DFT results

compound & symmetry & case & method & remark & result \\
\hline
perovskite YScO$_3$ & - & - & DFT (r2SCAN) & - & calculated lowest direct bandgap 5.053 eV \\
SiSe$_2$ & P2$_1$/c & under uniaxial strain of -1% in the [010] direction & hybrid DFT (HSE06) & - & calculated lowest direct bandgap 3.254 eV; E$_{strain}$ 0.148 meV atom⁻¹; stress along the uniaxial loading direction (positive for tension) -0.197 GPa \\
MoPtGe & Pnma & - & DFT (PBEsol) & without LO-TO splitting & ω$_{max}$(Γ) 274 cm^-1 \\
Ru$_3$Al$_2$Co$_7$ & P3m1 & - & PET-OMat-S (machine-learned potential) & - & C$_{44}$ 101.0 GPa; Voigt-Reuss-Hill Poisson ratio ν$_{VRH}$ 0.262; longitudinal sound velocity v$_l$ (polycrystalline) 6.102 km/s; polycrystalline transverse sound velocity 3.467 km/s; Debye temperature from elastic constants 499.5 K \\
SrCuZnAs2 & F222 & F222 order & PET-OMAD-S (machine-learned potential) & - & formation energy -0.55 eV atom⁻¹ \\
Co3Ni & P63/mmc & -0.8% uniaxial strain along [1-100] & MEAM (force field) & - & volume per atom 11.0 Å3/atom \\
K$_2$MnCl$_4$Br$_2$ & I4/mmm & under uniaxial strain of -1.2% in the [001] direction & DFT-LDA & - & electron effective mass 0.62 m_0 \\
Ti$_2$CuAl & Pmmm & +3% equibiaxial strain in (001) & EAM (force field) & doubtful: it relaxed to a cell whose proportions differ from the given one's by over 8% & E$_{strain}$ 11.60 meV atom⁻¹; mean in-plane stress σ$_∥$ (positive = tensile) 3.819 GPa \\
ZnTiPt$_6$ & P4/mmm & - & DFT (r2SCAN) & - & formation energy -0.70 eV atom⁻¹ \\
Mo$_3$Se$_2$S$_2$Te$_2$ & Cm & at a pressure of 1.5 GPa & r2SCAN+rVV10 & - & hole conductivity effective mass (directional harmonic mean) 0.912 m_0 \\
PtPdAgGa & P4mm & - & DFT (r2SCAN) & - & volume per atom 15.3 Å3/atom \\
Fe$_8$GaGe$_2$ & Immm & - & DFT (r2SCAN) & - & D(E) averaged from about 0.4 eV below to about 0.4 eV above E$_F$ 0.500 states/eV per atom; DOS spin polarization near E$_F$ -22.95 %; highest spin moment of any atom 2.661 Bohr magnetons \\
SrCuMnGe2 & I-4m2 & - & vdW-DF & doubtful: it includes the strain energy of another functional's geometry & formation energy -0.31 eV atom⁻¹ \\
Ni9AuSn2 & P4/mmm & - & PET-OMat-S (machine-learned potential) & - & K$_0$ 168 GPa \\
PtTa$_2$O$_6$ & P4$_2$/mnm & - & DFT (r2SCAN) & - & formation energy -2.29 eV atom⁻¹ \\
ordered Sn$_{0.5625}$Si$_{0.4375}$ & P3m1 & - & GFN1-xTB (tight binding) & - & volume per atom 28.2 Å3/atom \\
NbS$_2$ & R$\bar{3}$m & under uniaxial strain of +4.5% in the [1$\bar{1}$00] direction & r2SCAN+D3(BJ) & - & D(E) averaged from about 0.2 eV below to about 0.2 eV above E$_F$ 0.624 states/eV per atom; mean Fermi velocity ⟨v$_F$⟩ 4.313 10⁵ m/s; E$_{strain}$ 17.05 meV atom⁻¹; stress along the uniaxial loading direction (positive for tension) 6.092 GPa \\
VNiSi & P6$_3$/mmc & - & DFT (PBEsol) & - & polycrystalline transverse sound velocity 3.846 km/s; Debye temperature from elastic constants 563.8 K \\
MgLa$_2$ & I4/mmm & - & SevenNet-0 (machine-learned potential) & doubtful: it relaxed to a cell whose proportions differ from the given one's by over 8% & VRH shear modulus G 5.13 GPa; VRH Young's modulus 14.63 GPa; C$_{11}$ 34.17 GPa; C$_{12}$ 31.59 GPa; C$_{13}$ 31.12 GPa; C$_{33}$ 37.77 GPa \\
LiLa$_2$RuO$_6$ & C2/m & - & PBEsol+DMFT & - & largest persistent d-electron local moment in the paramagnet 2.298 Bohr magnetons; largest instantaneous d-shell magnetic moment 2.623 Bohr magnetons \\
Li2CuPS4 & Pc & - & DFT (PBEsol) & doubtful & electron effective mass 1.25 m_0 \\
NaFeAlH$_6$ & P312 & +1.5% equibiaxial strain in (0001) & DFT (PBEsol) & - & electron effective mass 1.06 m_0 \\
ordered Mg$_{0.125}$Zn$_{0.875}$O & Cm & -0.8% equibiaxial strain in (100) & HSE06@PBE & - & calculated band gap E$_g$ 2.85 eV \\
C$_4$H$_6$N$_2$Se$_4$ & P$\bar{1}$ & at a pressure of 1 GPa & r2SCAN+D3(BJ) & doubtful & electron effective mass 1.13 m_0 \\